Simulation summary

When copper technetium oxide (CuTcO$_4$) (Cmcm, No. 63) is calculated with r²SCAN+U+rVV10, the enthalpy of formation is -1.33 eV/atom.

When Ag$_{11}$MnGeAs$_3$Se$_{16}$ (Cm, No. 8) is calculated with r²SCAN+rVV10, the enthalpy of formation is -0.15 eV/atom.